Simulation summary

compound	space group	case	functional	remark	computed energy gap [eV]	experiment
rhombohedral Fe3AlGe	R-3m	-	HSE06	-	0.00	-
WRh2Co	-	thin (100)-oriented layer, film thickness ca. 8 Å, {0001} surface in the underlying hexagonal setting	PBEsol	-	0.00	-
Hf2Mn3Ge	P63/mmc	(10-10) surface, 8.5 Å film	HSE06	-	0.00	-
Pd5CuGa6	Cmmm	(010) surface, 19.5 Å film	HISS	-	0.00	-
orthorhombic TaRu	Cmmm	(110) slab, film thickness 9.0 Å	PBEsol	-	0.00	-
monoclinic Ti2VSn2S10	C2/m	isolated sheet, 2 monolayers	rVV10	-	0.00	-
cubic Pd6Ag2B	Fm-3m	(111) slab, film thickness 9.3 Å	HSE12s	-	0.00	-
tetragonal WPt3Ag2	P4/mmm	-	LDA (VWN)	-	0.00	-
tetragonal MgLa2Y	I-4m2	(100) slab, film thickness 7.4 Å	HISS	-	0.00	-
rhombohedral K4CdBi2	R-3m	(11-20) slab, film thickness 9.1 Å	PBEsol	-	0.20	-
monoclinic Sr2Ag	C2/m	(110) slab, film thickness 12.0 Å	HSE06	-	0.00	-
CeSn	P63/mmc	(10-10) surface, 7.5 Å film	HSE06	doubtful: the gap is so narrow that the bands may be crossed or inverted	0.05	-
monoclinic niobium dioxide (NbO2)	P2_1/c	(001) slab, film thickness 5.1 Å	PBEsol	-	0.69	bulk NbO2 (I41/a): band gap 0.88 eV
hexagonal ScInS2	P6_3/mmc	(11-20) slab, film thickness 9.2 Å	HSE06	-	1.79	-
LaPtGa2Al	Imm2	(100) surface, 8.5 Å film	rev-vdW-DF2	-	0.00	-
CdZn3Te4	Cm	(010) surface, 10.9 Å film	AM05	-	1.74	-